Calculated properties

We ran GFN1-xTB (tight binding) on SnSi9Ge2 (Fmm2, orthorhombic) and found that its average volume per atom is 24.2 Å3/atom.
We ran RPBE on Al3InN4 (P3m1, trigonal) and found that its average volume per atom is 12.1 Å3/atom.
When ZrGe2SiO8 (Pm) is calculated with rigid-ion Morse (force field), the average volume per atom is 9.9 Å3/atom.
When ZnSnAsP (Cc, monoclinic) is calculated with optB88-vdW, the average volume per atom is 25.1 Å3/atom.